Calculated properties

Formula & System & Theory & Remark & Result \\
\hline
clean (111) facet of Cu & reaction C4H10O3P* → C4H10O2P* + O* at a full inhibitor layer of butylphosphonic acid (bound by BuPO3H2 → PC4H10O3* + ½ H2; 5.4 per nm²), surface cell area 1.48 nm² & transition-state theory on optB88-vdW//r²SCAN+rVV10 & r2SCAN+rVV10 missed its lab check on layers' densities and losses; other bonds change too & Arrhenius activation energy for the forward reaction (250 °C) 2.31 eV; log10 k$_{fwd}$ (k$_{fwd}$ in s⁻¹) at 250 °C -9.1; log10 of the forward turnover frequency in s⁻¹ at 250 °C, neglecting the reverse reaction -9.1 \\
a-SiO$_{2}$ with an OH site density of 4.1 sites/nm² & reaction C5H15N2Si* + H* → CH4 + C4H12N2Si* at a full inhibitor layer of tris(dimethylamino)(methyl)silane (bound by SiMe(NMe2)3 + H* → SiC5H15N2* + C2H7N; 1.4 per nm²), surface cell area 1.45 nm² & transition-state theory on ωB97M-V//r²SCAN+rVV10 & r2SCAN+rVV10 missed its lab check on layers' densities and losses; one patch of a glass that a learned potential made; the saddle may be that of another motion; the slab has a lower form & Arrhenius activation energy for the forward reaction (250 °C) 2.74 eV; log10 k$_{fwd}$ (k$_{fwd}$ in s⁻¹) at 250 °C -12.3; log10 k$_{r}$ (reverse reaction, k$_{r}$ in s⁻¹) at 250 °C -18.3 \\
a-HfO$_{2}$ with an OH site density of 6.7 sites/nm² & reaction C6H13S* + H* → HexSH at a full inhibitor layer of hexanethiol (bound by HexSH + OH* → C6H13S* + H2O; 4.2 per nm²), surface cell area 1.19 nm² & transition-state theory on HSE06-D3(BJ)//r²SCAN+rVV10 & r2SCAN+rVV10 missed its lab check on layers' densities and losses; one patch of a glass that a learned potential made & Arrhenius activation energy for the forward reaction (250 °C) 0.39 eV; log10 k$_{fwd}$ (k$_{fwd}$ in s⁻¹) at 250 °C 9.2; log10 k$_{r}$ (reverse reaction, k$_{r}$ in s⁻¹) at 250 °C 11.2; Arrhenius activation energy for product desorption into the gas phase at 250 °C 1.03 eV; lg(k$_{des}$/s⁻¹) for gaseous product desorption, T = 250 °C 8.8 \\
bare Ru(0001) & reaction C4H9S* → C4H9* + S* at a full inhibitor layer of butanethiol (bound by BuSH → C4H9S* + ½ H2; 5.7 per nm²), 1.57 nm² cell & transition-state theory on rev-vdW-DF2//r²SCAN+rVV10 & r2SCAN+rVV10 missed its lab check on layers' densities and losses & Arrhenius activation energy for the forward reaction (250 °C) 0.65 eV; log10 k$_{fwd}$ (k$_{fwd}$ in s⁻¹) at 250 °C 6.8; log10 of the forward turnover frequency in s⁻¹ at 250 °C, neglecting the reverse reaction 6.8 \\
amorphous Al2O3 with 7.2 OH per nm² & reaction C5H7O2* + H* → Hacac at a full inhibitor layer of acetylacetone (enol) (bound by Hacac + OH* → C5H7O2* + H2O; 3.6 per nm²), 1.11 nm² cell & transition-state theory on optB88-vdW//r²SCAN+rVV10 & r2SCAN+rVV10 missed its lab check on layers' densities and losses; one patch of a glass that a learned potential made; the slab has a lower form & Arrhenius activation energy for the forward reaction (250 °C) 1.09 eV; log10 k$_{fwd}$ (k$_{fwd}$ in s⁻¹) at 250 °C 2.8; log10 k$_{r}$ (reverse reaction, k$_{r}$ in s⁻¹) at 250 °C 7.5; lg(k$_{des}$/s⁻¹) for gaseous product desorption, T = 250 °C 12.3 \\
clean (110) facet of Mo & reaction C5H13O2Si* → C3H7* + C2H6O2Si* at a full inhibitor layer of trimethoxy(propyl)silane (bound by Si(nPr)(OMe)3 → SiC5H13O2* + CH2O* + ½ H2; 2.0 per nm²), surface cell area 1.54 nm² & transition-state theory on optB88-vdW//r²SCAN+rVV10 & r2SCAN+rVV10 missed its lab check on layers' densities and losses; a higher saddle may lie on the way & Arrhenius activation energy for the forward reaction (250 °C) 0.92 eV; log10 k$_{fwd}$ (k$_{fwd}$ in s⁻¹) at 250 °C 4.3; log10 of the forward turnover frequency in s⁻¹ at 250 °C, neglecting the reverse reaction 4.3 \\
amorphous Si$_{3}$N$_{4}$ surface with 4.3 NH$_{2}$ nm⁻² and 4.3 NH nm⁻² & reaction C3H4F3S* → C3H3F3 + S* + H* at a full inhibitor layer of CF3C2H4SH (bound by CF3C2H4SH + NH2* → C3H4SF3* + NH3; 3.4 per nm²), surface cell area 1.16 nm² & transition-state theory on ωB97M-V//r²SCAN+rVV10 & r2SCAN+rVV10 missed its lab check on layers' densities and losses; its edge-sharing tetrahedra may be unusually reactive; one patch of a glass that a learned potential made; the slab has a lower form & Arrhenius activation energy for the forward reaction (250 °C) 2.23 eV; log10 k$_{fwd}$ (k$_{fwd}$ in s⁻¹) at 250 °C -8.5; log10 k$_{r}$ (reverse reaction, k$_{r}$ in s⁻¹) at 250 °C 0.2; Arrhenius activation energy for product desorption into the gas phase at 250 °C 0.40 eV; lg(k$_{des}$/s⁻¹) for gaseous product desorption, T = 250 °C 12.3 \\